Crystal & Symmetry & System & Method & Remark & Result \\
\hline
CaBe2Ge2-type YIr$_2$Si$_2$ & - & point defect Zn$_\text{Si}$ (5-fold site), 25% Zn doping & PBEsol & - & electronic DOS in a window of about ±0.4 eV centered on the Fermi energy 0.536 states/eV per atom \\
Ge$_7$Si$_5$C$_2$ & R3m, no. 160 & neutral point defect V$_\text{Si}$ (next to 4 Ge), 42-atom simulation cell & HSE06 & - & electronic DOS in a window of about ±0.4 eV centered on the Fermi energy 0.134 states/eV per atom \\
Pt$_3$Ag$_4$ & R3, no. 146 & point defect Mg$_\text{Ag}$ (site 1 of 2), 1-in-16 replacement & vdW-DF3-opt2 & - & electronic DOS in a window of about ±0.4 eV centered on the Fermi energy 0.611 states/eV per atom \\
W3MoC4 & P-6m2 & neutral Mo vacancy, 32-atom cell & HSE06 & - & electronic DOS in a window of about ±0.4 eV centered on the Fermi energy 0.150 states/eV per atom \\
TaGe$_2$ & P3$_2$12, no. 153 & - & OFR2 & - & electronic DOS in a window of about ±0.4 eV centered on the Fermi energy 0.316 states/eV per atom \\
Ge$_{10}$Si$_5$C & P1, no. 1 & neutral point defect V$_\text{Ge}$ (site 4 of 10), 32-atom simulation cell & GFN1-xTB (tight binding) & - & electronic DOS in a window of about ±0.4 eV centered on the Fermi energy 0.339 states/eV per atom \\
ScPtPdNi & Pmmm, no. 47 & neutral point defect V$_\text{Ni}$, 32-atom simulation cell & r2SCAN & - & electronic DOS in a window of about ±0.4 eV centered on the Fermi energy 0.602 states/eV per atom; spin polarization P close to the Fermi level -47.76 %; total magnetization of the cell 3.734 Bohr magnetons; largest on-site spin moment 0.599 Bohr magnetons \\
Pt$_3$Pd$_7$ & P$\bar{1}$, no. 2 & point defect Cu$_\text{Pd}$ (site 1 of 4), 1-in-21 replacement & optB88-vdW & - & electronic DOS in a window of about ±0.4 eV centered on the Fermi energy 1.567 states/eV per atom \\
Ti$_3$CN$_2$ & P4/nmm, no. 129 & neutral point defect V$_\text{N}$ (site 2 of 2), 48-atom simulation cell & HISS & - & electronic DOS in a window of about ±0.4 eV centered on the Fermi energy 0.247 states/eV per atom \\
Ta$_4$WMo$_5$ & P4/mmm, no. 123 & - & r²SCAN+SOC & - & electronic DOS in a window of about ±0.4 eV centered on the Fermi energy 0.597 states/eV per atom \\
Ba$_4$SnPbBi$_5$ & Pm, no. 6 & - & AM05 & - & electronic DOS in a window of about ±0.4 eV centered on the Fermi energy 0.507 states/eV per atom \\
IrIn5 & I4/mcm & - & PBEsol & - & electronic DOS in a window of about ±0.4 eV centered on the Fermi energy 0.384 states/eV per atom \\
Mg$_5$RhCu$_4$ & P4/mmm, no. 123 & neutral point defect V$_\text{Cu}$ (14-fold site), 40-atom simulation cell & PBEsol & - & electronic DOS in a window of about ±0.4 eV centered on the Fermi energy 0.328 states/eV per atom \\
La3PSe2 & C2/m & neutral Se vacancy (site 2 of 3), 36-atom cell & PBEsol & - & electronic DOS in a window of about ±0.4 eV centered on the Fermi energy 0.519 states/eV per atom \\
Pd14InSb & P4/mmm & neutral Pd vacancy (site 2 of 5), 32-atom cell & HSE06 & - & electronic DOS in a window of about ±0.4 eV centered on the Fermi energy 0.726 states/eV per atom \\
Ta5VCN5 & P3m1 & neutral Ta vacancy (site 4 of 5), 48-atom cell & TASK & - & electronic DOS in a window of about ±0.4 eV centered on the Fermi energy 0.219 states/eV per atom \\
Ga4NP3 & Pmm2 & - & PBEsol & - & electronic DOS in a window of about ±0.4 eV centered on the Fermi energy 0.024 states/eV per atom \\
Hf$_2$S & P6$_3$/mmc, no. 194 & point defect La$_\text{Hf}$, 1-in-16 replacement & vdW-DF-C09 & - & electronic DOS in a window of about ±0.4 eV centered on the Fermi energy 0.462 states/eV per atom \\
Ta$_2$CrB$_6$ & P6/mmm, no. 191 & point defect Al$_\text{B}$ (site 1 of 2), 1-in-24 replacement & BEEF-vdW & - & electronic DOS in a window of about ±0.4 eV centered on the Fermi energy 0.357 states/eV per atom; spin polarization P close to the Fermi level 20.81 %; total magnetization of the cell 8.789 Bohr magnetons; largest on-site spin moment 2.201 Bohr magnetons \\
Ni$_9$AlGe$_2$ & P4/mmm, no. 123 & neutral point defect V$_\text{Al}$, 48-atom simulation cell & r²SCAN+rVV10 & - & electronic DOS in a window of about ±0.4 eV centered on the Fermi energy 0.634 states/eV per atom; spin polarization P close to the Fermi level -39.03 %; total magnetization of the cell 8.338 Bohr magnetons; largest on-site spin moment 0.489 Bohr magnetons \\
Ca$_2$RhAl$_3$ & P6$_3$/mmc, no. 194 & - & r²SCAN+D3(BJ)-ATM+SOC & - & electronic DOS in a window of about ±0.4 eV centered on the Fermi energy 0.459 states/eV per atom \\
InCoSb & F-43m & neutral In interstitial, 24-atom cell & PBEsol & - & electronic DOS in a window of about ±0.4 eV centered on the Fermi energy 0.485 states/eV per atom \\
hcp Hf & P63/mmc & neutral Hf interstitial, 36-atom cell & r2SCAN & - & electronic DOS in a window of about ±0.4 eV centered on the Fermi energy 0.817 states/eV per atom \\
La2CuO4 & Cmce & Al substituting for Cu, 1 in 4 & SOGGA11 & - & electronic DOS in a window of about ±0.4 eV centered on the Fermi energy 0.100 states/eV per atom \\
NiSe & R$\bar{3}$m, no. 166 & point defect Sb$_\text{Ni}$, 1-in-14 replacement & MGGAC & - & electronic DOS in a window of about ±0.4 eV centered on the Fermi energy 0.738 states/eV per atom \\
SrCu$_4$Sn$_2$ & I4/mcm, no. 140 & - & SOGGA & - & electronic DOS in a window of about ±0.4 eV centered on the Fermi energy 0.296 states/eV per atom \\
TaNb$_7$N$_{12}$ & Pm, no. 6 & - & HSE06 & doubtful: the cells may differ in a second way, such as a distortion that only some of them made, so their differences needn't come from the stated change & electronic DOS in a window of about ±0.4 eV centered on the Fermi energy 0.203 states/eV per atom \\
Ti$_2$MoAl$_5$ & P4/mmm, no. 123 & neutral point defect Ti$_\text{Al}$ (next to 8 Al and 4 Mo), 32-atom simulation cell & r²SCAN+SOC & - & electronic DOS in a window of about ±0.4 eV centered on the Fermi energy 0.613 states/eV per atom \\
ScCo$_2$ZnGe$_2$ & P$\bar{3}$m1, no. 164 & point defect Al$_\text{Co}$, 1-in-12 replacement & LDA & - & electronic DOS in a window of about ±0.4 eV centered on the Fermi energy 0.687 states/eV per atom \\
PdAl$_2$ & Fm$\bar{3}$m, no. 225 & - & MS-PBEl & doubtful & electronic DOS in a window of about ±0.4 eV centered on the Fermi energy 0.337 states/eV per atom \\
MgSc$_2$Sn$_2$ & P4/mbm, no. 127 & neutral point defect Sc$_\text{Sn}$, 30-atom simulation cell & TPSS & - & electronic DOS in a window of about ±0.4 eV centered on the Fermi energy 0.667 states/eV per atom \\
Hf$_4$TaSe$_{10}$ & P$\bar{3}$m1, no. 164 & point defect As$_\text{Se}$ (site 1 of 5), 1-in-40 replacement & MGGAC & - & electronic DOS in a window of about ±0.4 eV centered on the Fermi energy 0.207 states/eV per atom \\